Simulation summary

GGA-PBE gives rhombohedral CuTa [R-3m] a length of lattice vector a of 2.804 Å, a lattice parameter c of 13.88 Å, a mass per unit volume of 12.89 g cm⁻³, a mean NN distance of 2.804 Å and a minimum distance between any two atoms of 2.804 Å.
GGA-PBEsol gives InGaAl2O6 [Cm] a m$_{e}$* of 0.29 m_0.
PBE+D3(BJ) gives a 2D form of hexagonal NbSe$_{2}$ [P6$_{3}$/mmc] (5 ML) a cleavage energy E$_{cl}$ of 0.7 J/m2.
GGA-PBEsol predicts that GeSi2N4 [I-42d] (remark: doubtful) has a heat of formation of -0.8 eV atom⁻¹.